DFT results

Calculations on In2Ag2SeS3 (C2, monoclinic) (biaxially strained by +1% in the (001) plane) with GW (G0W0 from PBE) yield a calculated Eg^dir of 0.988 eV.
With DD-RSH-CAM, we obtain for CuNO3 (R-3c, rhombohedral) a calculated Eg^dir of 3.561 eV.
With evGW0@r2SCAN, we obtain for the cadmium mercury zinc selenide CdHgZn2Se4 (P-42m, tetragonal) a calculated Eg^dir of 1.253 eV.
Calculations on Al3PAs2 (I-4m2, tetragonal) (biaxially strained by +1.6% in the (110) plane) with DFT-HSE06 yield a calculated Eg^dir of 2.506 eV, a strain energy of 4.274 meV atom⁻¹ and an avg. in-plane stress (+ = tension) of 1.930 GPa.
With DFT-HSE06, we obtain for the calcium aluminum oxide CaAl2O4 (Fd-3m, cubic) a calculated Eg^dir of 6.294 eV and a hole effective mass (harmonic mean over directions) of 2.658 m_e.
Calculations on NbOCl2Br (C2/m, monoclinic) (at 2 gigapascals) with DD-r2SCANH yield a calculated Eg^dir of 3.747 eV.
With DFT-HSE06, we obtain for Mg2CdZnSe4 (R3m) a calculated Eg^dir of 2.305 eV.
With HSE12s, we obtain for LaMgNO (P4/mmm, tetragonal) a calculated Eg^dir of 1.743 eV.
With B3LYP, we obtain for ZnCN2 (R-3m) a calculated Eg^dir of 5.157 eV.
With LC-ωPBE, we obtain for ScNbS4 (C2/m) a calculated Eg^dir of 6.488 eV.
Calculations on AgCdAsO4 (I-4) (on the lattice of AgZnAsO4) with M06 yield a calculated Eg^dir of 3.719 eV.
With PBEsol+D3, we obtain for Ga2Mg2Se3Te2 (P-3m1, trigonal) (same cell size and shape as Mg2Al2Se3Te2) a calculated Eg^dir of 1.221 eV.